Simulation summary

Task: estimate the r²SCAN result for orthorhombic Ge6 Mo1 Nb2 (#21).
Answer: energy of formation -0.23 eV/atom

Task: estimate the r2SCAN+SOC result for cubic As1 Ba1 Cu1 (#198) (remark: doubtful: it includes the strain energy of another functional's geometry).
Answer: energy of formation -0.85 eV/atom

Q: What does r²SCAN give for orthorhombic Hf1 Se1 Te3 (#40)?
A: The energy of formation is -0.64 eV/atom.

Task: estimate the rev-vdW-DF2 result for orthorhombic Ge1 Ir2 Si1 Zr2 (#31).
Answer: energy of formation -1.01 eV/atom